Computed values

C3H20N4S10 in Fmm2, no. 42
functional: HSE06+D3(BJ)
formation energy from the elements: -0.24 eV per atom

Co6FeV in P-6m2, no. 187
functional: DFT-PBEsol
remark: doubtful
formation energy from the elements: -0.04 eV per atom

Al2RhNi in Fm-3m, no. 225
functional: DFT-r2SCAN
formation energy from the elements: -0.87 eV per atom

CdZnTeSe in P4/mmm, no. 123
functional: PET-OMat-S (machine-learned potential)
formation energy from the elements: -0.29 eV per atom